Computed values

- CaCo2P2 (space group No. 139): DFT (r2SCAN) stiffness matrix element C11 268 GPa, stiffness matrix element C12 42.6 GPa, stiffness matrix element C13 54.8 GPa, stiffness matrix element C33 117 GPa, stiffness matrix element C44 100 GPa, stiffness matrix element C66 91.9 GPa
- C14H13N5OZn (space group P-1): r2SCAN+rVV10 stiffness matrix element C24 -4.9 GPa, stiffness matrix element C25 1.8 GPa, stiffness matrix element C26 4.5 GPa, stiffness matrix element C34 1.3 GPa, stiffness matrix element C35 -0.8 GPa, stiffness matrix element C36 -2.4 GPa
- CuO7P2Zn (space group No. 2): DFT (r2SCAN) stiffness matrix element C45 5.7 GPa, stiffness matrix element C46 8.4 GPa, stiffness matrix element C56 3.5 GPa
- Pt2RhSn (space group No. 123): DFT (r2SCAN) stiffness matrix element C11 328 GPa, stiffness matrix element C12 178 GPa, stiffness matrix element C13 171 GPa, stiffness matrix element C33 328 GPa, stiffness matrix element C44 98.5 GPa, stiffness matrix element C66 114 GPa
- HgGeS (space group Pmmn): r2SCAN+rVV10 stiffness matrix element C11 52.3 GPa, stiffness matrix element C12 14.5 GPa, stiffness matrix element C13 21.8 GPa, stiffness matrix element C22 102 GPa, stiffness matrix element C23 -5.5 GPa, stiffness matrix element C33 34.9 GPa
- Ga2Se2S (space group Cc): DFT (r2SCAN) stiffness matrix element C11 54.6 GPa, stiffness matrix element C12 19.7 GPa, stiffness matrix element C13 12.1 GPa, stiffness matrix element C22 64.7 GPa, stiffness matrix element C23 16.9 GPa, stiffness matrix element C33 95.4 GPa
- Al2MnPdPt2Ti2 (space group No. 115): DFT (r2SCAN) stiffness matrix element C11 251 GPa, stiffness matrix element C12 71.4 GPa, stiffness matrix element C13 149 GPa, stiffness matrix element C33 188 GPa, stiffness matrix element C44 82.5 GPa, stiffness matrix element C66 17.4 GPa
- Nb2Ru3Zn (space group No. 65): DFT (r2SCAN) stiffness matrix element C44 111 GPa, stiffness matrix element C55 109 GPa, stiffness matrix element C66 105 GPa
- CN2Zr3 (space group No. 15): DFT (r2SCAN) stiffness matrix element C46 23.0 GPa
- double perovskite CuO6Sr2Te: DFT (r2SCAN) stiffness matrix element C16 7.6 GPa
- C4H3NO3 (space group No. 14): r2SCAN+rVV10 stiffness matrix element C11 23.1 GPa, stiffness matrix element C12 20.8 GPa, stiffness matrix element C13 10.1 GPa, stiffness matrix element C22 27.7 GPa, stiffness matrix element C23 14.2 GPa, stiffness matrix element C33 45.2 GPa
- CuHf2N (space group No. 63): DFT (r2SCAN) stiffness matrix element C11 333 GPa, stiffness matrix element C12 96.2 GPa, stiffness matrix element C13 105 GPa, stiffness matrix element C22 307 GPa, stiffness matrix element C23 104 GPa, stiffness matrix element C33 382 GPa
- Cu6ScSi2 (space group No. 123): DFT (r2SCAN) stiffness matrix element C11 213 GPa, stiffness matrix element C12 62.3 GPa, stiffness matrix element C13 138 GPa, stiffness matrix element C33 182 GPa, stiffness matrix element C44 78.6 GPa, stiffness matrix element C66 42.0 GPa
- FeMn3 (space group No. 71): DFT (r2SCAN) stiffness matrix element C11 120 GPa, stiffness matrix element C12 64.9 GPa, stiffness matrix element C13 74.5 GPa, stiffness matrix element C22 161 GPa, stiffness matrix element C23 28.1 GPa, stiffness matrix element C33 214 GPa
- AgO7S2 (space group No. 2): DFT (r2SCAN) stiffness matrix element C11 49.8 GPa, stiffness matrix element C12 29.4 GPa, stiffness matrix element C13 36.1 GPa, stiffness matrix element C22 36.2 GPa, stiffness matrix element C23 24.4 GPa, stiffness matrix element C33 50.3 GPa
- Ga2Hf2Rh (space group No. 127): DFT (r2SCAN) (remark: elastically unstable) stiffness matrix element C11 87.1 GPa, stiffness matrix element C12 295 GPa, stiffness matrix element C13 104 GPa, stiffness matrix element C33 231 GPa, stiffness matrix element C44 110 GPa, stiffness matrix element C66 98.8 GPa